InBi3Ta4O16 (space group P1)
functional: GGA-PBEsol
remark: doubtful: the cell and its end members may not have kept one structure
energy of mixing from BiTaO4 and InTaO4 in the P-1 structure: 9.801 meV/atom

InBiTa2O8 (space group P-1)
functional: SevenNet-0 (machine-learned potential)
remark: doubtful: the cell and its end members may not have kept one structure
energy of mixing from BiTaO4 and InTaO4 in the P-1 structure: 4.579 meV/atom